Computed values

crystal  case  theory  remark  vertical ionization energy [eV]  adiabatic IP [eV]  EA (adiabatic) [eV]  vertical electron detachment energy of the anion [eV]
gaseous InMe2(vinyl)  name: dimethyl(vinyl)indium  r2SCAN-D4//ωB97X-D3(BJ)  not checked against measurements  8.67  7.85  0.47  1.14
gaseous InH2(NH2)  name: amidodihydridoindium  ωB97M-V//ωB97X-D3(BJ)  not checked against measurements  9.25  8.58  0.29  1.03